Compound  Symmetry  Method  ρ_calc [g/cm^3]  Energy relative to the most stable decomposition products [meV per atom]  Energy of cohesion [eV/atom]  DOS at the Fermi level [per eV per atom]  measured
CoAs  Pnma  r2SCAN+rVV10  8.50  11  4.24  0.35  density 8.22 g/cm³ (orthorhombic, 298 K)